Calculated properties

Formula; Symmetry; Theory; Volume per atom [Å^3/atom]
tantalum niobium silicide Ta2NbSi6; C222; PET-MAD-S 1.6 (machine-learned potential); 14.3
Bi4Pt4Hf2SrBa; R3m; PET-MAD-S 1.6 (machine-learned potential); 27.0
Cu-Al compound CuAl3; Pm-3m; EAM (force field); 13.7
ordered Na0.25Li1.75O; P-43m; LDA; 8.4
silver indium iodide AgInI4; P2/m; PBE+D3; 36.2
ordered Hf0.5Zr0.5Si; Pmn2_1; PBEsol; 17.0
Cu2WP2Cl2; Fmm2; SevenNet-0+D3(BJ) (machine-learned potential); 21.9
Sr2HfTiO6; Fm-3m; PET-MAD-S 1.6 (machine-learned potential); 12.9
Na3AsS4; P-42_1c; PBEsol; 21.4
palladium sulfide Pd4S; P-42_1c; PBEsol; 14.4
YSb2O4Br; P4/mmm; PBEsol; 15.9
gallium lutetium oxide GaLu3O6; R3; PBEsol; 12.2